Simulation summary

formula  symmetry  method  V/N [Å3/atom]
W2Si3C5  I-4m2, no. 119  PBEsol  11